compound	symmetry	functional	remark	result
Pt2AuIn4	R-3m	r²SCAN	-	bulk modulus K 99 GPa
La4GaSb	C2/c	r²SCAN	-	nearest-neighbour spacing d(Ga–Ga) 3.15 Å; nearest-neighbour spacing d(La–La) 3.18 Å; first-neighbor distance r(La–Ga) 3.21 Å; first-neighbor distance r(La–Sb) 3.32 Å
Nb10Si6B	P-31m	r²SCAN	metallic, and in good metals electrons carry most of the heat	B/G ratio 1.60; longitudinal elastic wave velocity (vl) 7.39 km/s; transverse speed of sound 4.32 km/s; average sound speed v_avg 4.79 km/s; θD 573 K; κL,min 1.4 W m-1 K-1
Ba2PdBi6	P-3m1	r2SCAN+rVV10	-	ρ × λ (worst axis) 29.3 ×10⁻¹⁶ Ω m²